Calculated properties

According to DFT-r2SCAN, Ba2CaGa3Sn4 (P-4m2, no. 115) has a CIE L* of 80, an a* value of 1, a CIE b* of 2 and a chroma (C*_ab) of 2.
According to r²SCAN+rVV10, Ca2In2Bi3 (C2/m) has a CIE L* of 78, an a* value of -3, a CIE b* of -4 and a chroma (C*_ab) of 5.
According to DFT-r2SCAN, GaIrZn4 (C2/c, no. 15) has a CIE L* of 80, an a* value of -1, a CIE b* of 4 and a chroma (C*_ab) of 4.
According to DFT-r2SCAN, Ag6Ga2Y (P4/mmm, no. 123) has a CIE L* of 87, an a* value of -1, a CIE b* of 14 and a chroma (C*_ab) of 14.
At the DFT-r2SCAN level, BSe5Y6 (C2/m, no. 12) shows a CIE L* of 55, an a* value of 5, a CIE b* of 7 and a chroma (C*_ab) of 9.
At the DFT-r2SCAN level, NiRu2Ta3 (Cmmm, no. 65) shows a CIE L* of 77, an a* value of 1, a CIE b* of 0.00 and a chroma (C*_ab) of 1.
At the DFT-r2SCAN level, CuNbPt2 (Pmmn, no. 59) shows a CIE L* of 79, an a* value of -2, a CIE b* of 2 and a chroma (C*_ab) of 3.
At the DFT-r2SCAN level, AuMg3 (P63cm, no. 185) shows a CIE L* of 88, an a* value of -2, a CIE b* of -1 and a chroma (C*_ab) of 2.
According to DFT-r2SCAN, Al3Ni2Y (P6/mmm, no. 191) has a CIE L* of 76, an a* value of -5, a CIE b* of 8 and a chroma (C*_ab) of 10.
According to DFT-r2SCAN, SrCa2YS4 (P2/m) has a CIE L* of 30, an a* value of -2, a CIE b* of -15 and a chroma (C*_ab) of 15.
At the DFT-r2SCAN level, BaIn4Ni (Pmma, no. 51) shows a CIE L* of 82, an a* value of 1, a CIE b* of 2 and a chroma (C*_ab) of 2.
According to DFT-r2SCAN, BaRh2Zn2 (I4/mmm, no. 139) has a CIE L* of 76, an a* value of -2, a CIE b* of 0.00 and a chroma (C*_ab) of 2.
At the DFT-r2SCAN level, CCo3Mn (Pm-3m, no. 221) shows a CIE L* of 78, an a* value of -2, a CIE b* of 3 and a chroma (C*_ab) of 3.
According to DFT-r2SCAN, Ir2PdSc3Sn3 (P-62m, no. 189) has a CIE L* of 74, an a* value of 1, a CIE b* of 0.00 and a chroma (C*_ab) of 1.
According to DFT-r2SCAN, Hg2Mg (I4/mmm, no. 139) has a CIE L* of 90, an a* value of 0.00, a CIE b* of -2 and a chroma (C*_ab) of 2.
According to DFT-r2SCAN, AgInLaMg (F-43m, no. 216) has a CIE L* of 81, an a* value of 3, a CIE b* of 3 and a chroma (C*_ab) of 4.